First-principles data

Li<sub>5</sub>PO [No. 12] by the RPA on the volume (on PBEsol's orbitals) => volume by the RPA 11.64 Å³ per atom